Calculated properties

Compound	System	Theory	Remark	Result
α-quartz silicon dioxide	substitutional Hf impurity at the Si site neighboring H in an interstitial position (Hf_Si–H_i), charge 0, spin 1/2, about C1 symmetry, nucleus: Hf with 4 O at 1.91 to 1.93 Å and 1 H at 2.34 Å, part of the defect, 2.34 Å from the atom with the most spin	DD-PBE0 on HSE06 geometries	this charge is never the stable one; the isotropic part lacks core polarization	A_iso(¹⁷⁷Hf) -1.33 MHz; axial hyperfine constant b of hafnium-177 with A∥ = a + 2b 4.08 MHz
the reaction CNH* → NH* + C* on Al-terminated Al3Ta(110)	-	harmonic transition-state theory on r²SCAN+rVV10//rev-vdW-DF2	the same calculation in rev-vdW-DF2 missed its lab check on barriers	lg(k_fwd/s⁻¹) at 200 °C 4.3; lg(k_fwd/s⁻¹) at 300 °C 5.8; lg(k_fwd/s⁻¹) at 400 °C 6.8; base-10 logarithm of the per-site reverse rate constant in s⁻¹ at 300 °C and unit coverages -0.5